We ran HSE06 on CoAuSe2 in P63/mmc and found that its E_f is -0.33 eV atom⁻¹.
When TiAg2BeS4 in I-42m (-3% uniaxial strain along [100]) is calculated with WC, the theoretical energy band gap is 0.87 eV.
When Ta2ZrSi2 in P4/mbm is calculated with r²SCAN, the E_f is -0.68 eV atom⁻¹.
When ordered In0.8Ga0.2Sb in Imm2 (-1.2% biaxial strain in the (001) plane) is calculated with r²SCAN, the volume is 33.5 A^3/atom.